Simulation summary

rev-vdW-DF2 run on pristine Cu(100), ordered monolayer of the amine C4H11N (R-NH2 → RNH2*, R = butyl), molecular coverage 3.94 nm⁻², 1 per periodic cell (remark: this kind of calculation missed its lab check; such changes were mostly too negative) finished: coating-induced work function change = -2.40 eV